Task: estimate the r²SCAN with spin–orbit coupling result for Cd1 Hg1 S2 in No. 156.
Answer: valence spin splitting 7 meV, valence spin splitting coefficient α 0.33 eV Å, conduction spin splitting 0.00 meV and conduction spin splitting coefficient α 0.17 eV Å

Task: estimate the r²SCAN with spin–orbit coupling result for Ba1 Cu2 Se2 in No. 70.
Answer: valence spin splitting 0.00 meV, valence spin splitting coefficient α 0.00 eV Å, conduction spin splitting 0.00 meV and conduction spin splitting coefficient α 0.00 eV Å

Q: What does r²SCAN with spin–orbit coupling give for Ca2Nb2O7 in P-1?
A: The valence spin splitting is 0.00 meV, the valence spin splitting coefficient α is 0.00 eV Å, the conduction spin splitting is 0.00 meV and the conduction spin splitting coefficient α is 0.00 eV Å.

Task: estimate the r²SCAN with spin–orbit coupling result for Ca3C3Se in P1.
Answer: valence spin splitting 0.00 meV and conduction spin splitting 0.00 meV

Task: estimate the r²SCAN with spin–orbit coupling result for Cr1 O24 P6 Ti3 in No. 146.
Answer: valence spin splitting 1 meV and conduction spin splitting 0.00 meV

Task: estimate the r²SCAN with spin–orbit coupling result for Ba5 Cl1 O15 Re3 in No. 185.
Answer: valence spin splitting 0.00 meV and conduction spin splitting 0.00 meV

Q: What does r²SCAN with spin–orbit coupling give for C-type RhP₃O₉ in No. 9?
A: The valence spin splitting is 6 meV and the conduction spin splitting is 0.00 meV.

Q: What does r²SCAN with spin–orbit coupling give for Cl1 K2 N3 in No. 127?
A: The valence spin splitting is 0.00 meV, the valence spin splitting coefficient α is 0.00 eV Å, the conduction spin splitting is 0.00 meV and the conduction spin splitting coefficient α is 0.00 eV Å.

Task: estimate the r²SCAN with spin–orbit coupling result for Ga2 S4 Sr1 in No. 70.
Answer: valence spin splitting 0.00 meV, valence spin splitting coefficient α 0.00 eV Å, conduction spin splitting 0.00 meV and conduction spin splitting coefficient α 0.00 eV Å

Q: What does r²SCAN with spin–orbit coupling give for C₄H₄ClN₃ in No. 14?
A: The valence spin splitting is 0.00 meV, the valence spin splitting coefficient α is 0.00 eV Å, the conduction spin splitting is 0.00 meV and the conduction spin splitting coefficient α is 0.00 eV Å.

Q: What does r²SCAN with spin–orbit coupling give for Cu2 Hf1 S1 Se1 Te1 in No. 12?
A: The valence spin splitting is 0.00 meV, the valence spin splitting coefficient α is 0.00 eV Å, the conduction spin splitting is 0.00 meV and the conduction spin splitting coefficient α is 0.00 eV Å.

Task: estimate the r²SCAN with spin–orbit coupling result for Ba1 Ca1 Te2 in No. 141.
Answer: valence spin splitting 0.00 meV, valence spin splitting coefficient α 0.00 eV Å, conduction spin splitting 0.00 meV and conduction spin splitting coefficient α 0.00 eV Å